YSc2AlN4 in P2/m / PET-MAD-S 1.6+D3(BJ) (machine-learned potential) / lowest optical phonon frequency at Γ (imaginary shown as negative) -136.4 cm⁻¹
GeSi7 in Amm2, at 6 GPa / GGA-PBEsol / lowest optical phonon frequency at Γ (imaginary shown as negative) 72.27 cm⁻¹